RPBE predicts that S diffusion along the Σ17 (410)[001] symmetric tilt grain boundary in fcc Cu (remark: the same calculation in r2SCAN missed its lab check; may depend on the cell's width) has a minimum activation energy over directions, referenced to bulk diffusion of -0.77 eV and an activation energy in the easiest direction minus the bulk value, plus the segregation energy of -1.64 eV.